Task: estimate the optB88-vdW//rev-vdW-DF2 result for the reaction AlH(CH3)2* → AlH(CH3)* + CH3* on Al/Ni-terminated NiAl(110) precovered with 1.2 iPr-amd per nm² (1.64 nm² cell, iPr-amd: N,N'-diisopropylacetamidinate) (remark: the same calculation in rev-vdW-DF2 missed its lab check on clean surfaces' barriers; the clean surface's cell may differ in width).
Answer: ΔETS relative to the clean surface (gas-phase reference for both) 0.03 eV

Task: estimate the RPBE//rev-vdW-DF2 result for the dissociation of adsorbed N2H4 into adsorbed NH2NH and H on the Rh(111) surface precovered with 1.9 MeCp ligands per nm² (1.57 nm² surface supercell) (remark: the clean surface's cell may differ in width).
Answer: ΔETS relative to the clean surface (gas-phase reference for both) 0.48 eV

Q: What does rev-vdW-DF2 give for bond scission SiCl4* → SiCl3* + Cl* on Ni/Si-terminated NiSi(111) bearing 1.9 coadsorbed dimethylaminopropoxide (dmap) per nm² (1.54 nm² cell, dmap: 1-dimethylamino-2-propoxide) (remark: this method missed its lab check on clean surfaces' barriers; the layer has a lower arrangement that the search missed; DFT didn't follow the whole path; the clean surface's cell may differ in width)?
A: The ΔETS relative to the clean surface (gas-phase reference for both) is -0.18 eV.

Q: What does optB88-vdW//rev-vdW-DF2 give for the reaction H2* → 2 H* on Al-terminated γ-TiAl(110) precovered with 11.0 Cl per nm² (1.37 nm² surface supercell) (remark: the same calculation in rev-vdW-DF2 missed its lab check on clean surfaces' barriers; the layer has a lower arrangement that the search missed; the barrier may be too high, as the path starts above the reactants' lowest state; the surface itself rearranges; counts from the reactant's rearranged layer; the top may be too high, as its layer is in a higher form than the reactant's; may include a further rebuilding of the surface; the layer is metastable; the saddle is mainly another motion than the bond's breaking; it binds differently on the clean surface)?
A: The ΔETS relative to the clean surface (gas-phase reference for both) is 0.81 eV.

Q: What does optB88-vdW//rev-vdW-DF2 give for the reaction WOF* → WF* + O* on Si-terminated tetragonal WSi2(112) precovered with 9.6 O per nm² (1.24 nm² cell) (remark: the same calculation in rev-vdW-DF2 missed its lab check on clean surfaces' barriers; the layer has a lower arrangement that the search missed; the barrier may be too high, as the path starts above the reactants' lowest state; the saddle has no imaginary mode on a rigid slab; the surface itself rearranges; the layer rearranges into a higher form than its reference, and a lower one may exist; the search may have missed a lower arrangement of the layer; may include a further rebuilding of the surface; the barrier may be too low, as DFT didn't follow the whole path)?
A: The ΔETS relative to the clean surface (gas-phase reference for both) is 1.01 eV.

Task: estimate the optB88-vdW//rev-vdW-DF2 result for the reaction SiH3CH3* → CH3* + SiH3* on Si-terminated CoSi2(111) precovered with 3.4 (EtCp) per nm² (1.49 nm² surface supercell) (remark: the same calculation in rev-vdW-DF2 missed its lab check on clean surfaces' barriers; the layer has a lower arrangement that the search missed; only an estimate, as no saddle converged; the clean surface's cell may differ in width).
Answer: ΔETS relative to the clean surface (gas-phase reference for both) 1.40 eV

Task: estimate the RPBE//rev-vdW-DF2 result for the reaction Ru(Me-amd)2(CO)2* + O* → Ru(CH3NC(CH3)NCH2)(Me-amd)(CO)2* + OH* on Ru(10-15) precovered with 5.9 O per nm² (1.69 nm² cell, Me-amd: N,N'-dimethylacetamidinate) (remark: the layer rearranges into a higher form than its reference, and a lower one may exist; the search may have missed a lower arrangement of the layer; it binds differently on the clean surface; the clean surface's cell may differ in width).
Answer: ΔETS relative to the clean surface (gas-phase reference for both) 2.66 eV

Task: estimate the r2SCAN+rVV10//rev-vdW-DF2 result for the reaction HCl* → Cl* + H* on Ru/Si-terminated CsCl-type RuSi(110) precovered with 8.2 Cl per nm² (0.97 nm² surface supercell) (remark: the same calculation in rev-vdW-DF2 missed its lab check on clean surfaces' barriers; the layer has a lower arrangement that the search missed; the surface itself rearranges; the layer rearranges into a higher form than its reference, and a lower one may exist; the search may have missed a lower arrangement of the layer; it binds differently on the clean surface).
Answer: ΔETS relative to the clean surface (gas-phase reference for both) 0.65 eV

Task: estimate the r2SCAN+rVV10//rev-vdW-DF2 result for the elementary step Si2H6* → SiH3SiH2* + H* on the Si-terminated (10-12) surface of NbSi2 at a preadsorbed Si coverage of 13.7 nm⁻² (1.53 nm² surface supercell) (remark: the same calculation in rev-vdW-DF2 missed its lab check on clean surfaces' barriers; the layer has a lower arrangement that the search missed; it binds differently on the clean surface).
Answer: ΔETS relative to the clean surface (gas-phase reference for both) 1.14 eV

Task: estimate the RPBE//rev-vdW-DF2 result for CH3CH(CH3)OH* → CH3CH(CH3)O* + H* on Cp-precovered Ir(111) (1.9 Cp/nm²) (1.61 nm² surface supercell) (remark: the layer has a lower arrangement that the search missed; it binds differently on the clean surface; the clean surface's cell may differ in width).
Answer: ΔETS relative to the clean surface (gas-phase reference for both) 0.10 eV

Task: estimate the rev-vdW-DF2 result for the reaction RhF6* → RhF5* + F* on Si-terminated MnP-type RhSi(011) (axes b < a < c) precovered with 12.6 H per nm² (1.58 nm² surface supercell) (remark: this method missed its lab check on clean surfaces' barriers).
Answer: ΔETS relative to the clean surface (gas-phase reference for both) 0.92 eV

Task: estimate the rev-vdW-DF2 result for the reaction AlH(CH3)2* → Al(CH3)2* + H* on Al-terminated θ-CuAl2(001) precovered with 1.1 iPr-amd per nm² (1.83 nm² cell, iPr-amd: N,N'-diisopropylacetamidinate) (remark: this method missed its lab check on clean surfaces' barriers; the clean surface's cell may differ in width).
Answer: ΔETS relative to the clean surface (gas-phase reference for both) 0.02 eV